Calculated properties

Task: estimate the r²SCAN shifted to the HSE06 gap + SOC result for CsRb2Pb2Br7 (space group C2/m, No. 12).
Answer: refractive index at 6° from [001] at a wavelength of 589 nm 2.10, refractive index along the b axis at 589 nm 2.24 and refractive index at 589 nm nearly normal to the bc plane 2.25

Task: estimate the HSE06 result for AgSnIrS3 (space group Cmcm, No. 63).
Answer: computed E_g (direct) 0.57 eV, computed band gap in the presence of spin-orbit coupling 0.44 eV and computed SOC-corrected minimum direct gap 0.60 eV

Q: What does r²SCAN+rVV10 give for SrSe2 (space group I4/mcm)?
A: The density of states effective mass for electrons is 1.8 m0, the effective density of states for electrons at T = 300 K is 6.2e+19 cm^-3, the energy separation to the next conduction band is 0.73 eV, the hole effective mass is 0.48 m0, the DOS effective mass m*_DOS (holes) is 0.61 m0 and the N_v at 300 K is 1.2e+19 cm^-3.

Q: What does HSE06 give for K3GeF7 (space group P4/mbm, No. 127)?
A: The computed band gap is 7.20 eV.

Q: What does r²SCAN+rVV10 give for C10H12Br10S8 (space group P-1, No. 2)?
A: The elastic stiffness constant C44 is 4.0 GPa, the elastic stiffness constant C55 is 6.3 GPa, the elastic stiffness constant C66 is 9.2 GPa, the elastic stiffness constant C14 is 1.1 GPa, the elastic stiffness constant C15 is -0.5 GPa and the elastic stiffness constant C16 is -7.0 GPa.

Q: What does r²SCAN+rVV10 give for technetium tetraiodide (space group P2/c, No. 13)?
A: The size of the spin moment per technetium atom with spin-orbit interaction included is 2.05 Bohr magnetons.

Task: estimate the r²SCAN result for YV2Co2 (space group I4/mmm, No. 139).
Answer: resistivity–mean free path product along the worst axis 12.9 ×10⁻¹⁶ Ω m²

Q: What does HSE06 give for C10H13Cl3CoN4 (space group Cc)?
A: The computed E_g (direct) is 3.79 eV.

Task: estimate the r²SCAN+rVV10 result for In2Sn2Bi3 (space group Cmmm).
Answer: nearest-neighbour Sn–Bi distance 3.14 Å, NN Bi–Bi separation 3.17 Å and nearest-neighbour In–Sn distance 3.25 Å

Q: What does r²SCAN give for PdPtCuAl (space group F-43m, No. 216)?
A: The absorption cross section per particle volume (C_abs/V) for a small sphere immersed in water, 400 to 700 nm is 26 μm²/μm³ and the absorption cross section per particle volume (C_abs/V) for a small sphere immersed in water, 700 to 1350 nm is 5.4 μm²/μm³.

Q: What does r²SCAN give for LaZn2In (space group Cmcm, No. 63)?
A: The B_0 is 65 GPa.

Q: What does r²SCAN+U give for InTiMoO6 (space group P42nm, No. 102)?
A: The Ti quadrupolar coupling magnitude is 25.8 MHz, the highest-frequency Ti NQR line is 4.99 MHz, the electric field gradient V_zz at Mo is -3.76 ×10²¹ V/m², the asymmetry parameter of the electric field gradient at Mo is 0.96, the Mo quadrupolar coupling magnitude is 2.00 MHz and the highest-frequency Mo NQR line is 0.532 MHz.

Task: estimate the r²SCAN result for La5Sc2Mg (space group I4mm, No. 107).
Answer: interband ε_2 at 3 eV 8.4 and interband ε_2 at 5 eV 3.7

Task: estimate the r²SCAN+U result for CuMgPtO4 (space group Imma, No. 74).
Answer: maximum integrated spin magnetization within an atomic sphere 0.69 Bohr magnetons and energy by which the best altermagnetic configuration is favored over the best non-altermagnetic one -11 meV per magnetic atom

Q: What does r²SCAN give for ordered Ta0.5Nb2.5Mo2 (space group P4/mmm, No. 123)?
A: The DOS at the Fermi level is 0.75 per eV per atom.

Task: estimate the r²SCAN result for Pt2MnAl (space group P4/mmm, No. 123).
Answer: avg. Bader charge (Pt) -1.56 e, avg. Bader charge (Mn) 0.93 e and avg. Bader charge (Al) 2.20 e

Task: estimate the HSE06 result for Ag3MoCl7 (space group Cm, No. 8).
Answer: magnitude of the largest Mo magnetic moment within atomic spheres 1.39 Bohr magnetons

Task: estimate the r²SCAN+rVV10 result for Rb2LiBaBr5 (space group Cmc21, No. 36).
Answer: effective mass of holes in the c direction 8.8 m0, m_h* along a 8.9 m0 and m_h* along b 16 m0

Q: What does r²SCAN+U give for AgMgVCl6 (space group P-31c, No. 163)?
A: The energy above the convex hull is 8 meV/atom and the ρ_calc is 3.23 g/cm³.

Task: estimate the r²SCAN result for Ca2CuGe (space group P21/m).
Answer: cell volume per atom 24.4 Å³/atom

Q: What does r²SCAN+rVV10 give for Tl2SeF (space group P4/nmm, No. 129)?
A: The computed band gap in the presence of spin-orbit coupling is 0.00 eV.

Task: estimate the r²SCAN+rVV10 result for cesium antimony iodide (space group P63/mmc, No. 194).
Answer: nearest-neighbour Sb–I distance 2.89 Å and nearest-neighbour Cs–I distance 4.14 Å

Q: What does r²SCAN give for Ta3Mo2Ir (space group Cmmm, No. 65)?
A: The resistivity–mean free path product along the worst axis is 19.1 ×10⁻¹⁶ Ω m².

Task: estimate the r²SCAN result for RbTeF5 (space group Pnma).
Answer: mean Bader basin volume V_Bader of Rb 25.5 Å3, mean Bader basin volume V_Bader of Te 16.1 Å3 and mean Bader basin volume V_Bader of F 16.0 Å3

Q: What does r²SCAN give for LaNi3Ga2 (space group P6/mmm, No. 191)?
A: The bare Drude plasma energy is 3.86 eV, the lowest bare plasma energy over all polarisations is 2.54 eV, the first (lowest) plasmon energy is 13.90 eV, the plasmonic FOM (−Re ε/Im ε) at 633 nm is 0.20, the solar absorptivity of the opaque material is 41 % and the visible light transmittance of a 10 nm film is 26 %.

Q: What does r²SCAN give for Y2CoSi2 (space group C2/m, No. 12)?
A: The E_form is -0.77 eV atom⁻¹.

Task: estimate the r²SCAN+U result for Co3Al2Si3O12 garnet.
Answer: ratio of bulk to shear moduli (K/G) 1.97, longitudinal sound velocity v_L 8.37 km/s, sound velocity v_T (shear mode) 4.60 km/s, average sound speed v_avg 5.13 km/s, Debye temperature T_D 724 K and minimum phonon thermal conductivity 2.2 W/m·K

Task: estimate the r²SCAN result for Y4In2O (space group P21/m).
Answer: net spin moment 0.04 Bohr magnetons per atom

Q: What does r²SCAN give for CaBi2F11 (space group Ibam, No. 72)?
A: The R at λ = 450 nm is 7 %, the R at λ = 550 nm is 5 %, the R at λ = 633 nm is 3 % and the R at λ = 650 nm is 3 %.

Task: estimate the r²SCAN result for VFePt3 (space group C2/c, No. 15).
Answer: J_s 0.38 T and spin polarisation P(E_F) -22 %

Q: What does r²SCAN+rVV10 give for KCeAgS3 (space group Cmcm)?
A: The ΔE(VB1–VB2) is 0.00 eV.

Q: What does r²SCAN give for NiPt2Si2 (space group P-1)?
A: The modulus of rigidity is 44.7 GPa, the Young's modulus of elasticity is 125 GPa, the Poisson's coefficient ν is 0.40, the ρ_calc is 11.9 g/cm³, the bulk modulus B is 192 GPa and the universal anisotropy factor A_U is 2.9.